Computed values

At the r²SCAN level, TaNbWVO<sub>8</sub> (Pm) (remark: doubtful: it includes the strain energy of another functional's geometry) shows a ΔH<sub>mix</sub> relative to Nb<sub>2</sub>WVO<sub>8</sub> (P2/m) and Ta<sub>2</sub>WVO<sub>8</sub> (P2/m) of -1.776 meV atom⁻¹.